* GaAs (gallium(III) arsenide) (No. 216), Cu_Ga at the As core of the 30° Shockley partial dislocation, Burgers vector 1/6⟨112⟩, line along ⟨110⟩, glide plane (111), core structure: glide set, with its core atoms paired along the line, one defect per 16.0 Å of line: DFT-r2SCAN (remark: not checked against measurements) ε(+1/0) − E_VBM in the bulk 0.01 eV, ε(0/-1) − E_VBM in the bulk 0.12 eV, ε(-1/-2) − E_VBM in the bulk 0.40 eV